First-principles data

Within PBE, monoclinic WTi2VO8 in C2/m (biaxially strained by +1% in the (010) plane) is found to have a longest distance from O to its first shell of neighbours of 2.048 Å and a strain normal to the (010) plane of -0.663 %.